Calculated properties

compound  space group  system  functional  result
Sc3MgAu2In3  P-62m, No. 189  no spin  r2SCAN  mean atomic volume 20.7 Å^3/atom
Tl2RuF6  C2/m, No. 12  -  r2SCAN  formation energy from the elements -2.07 eV/atom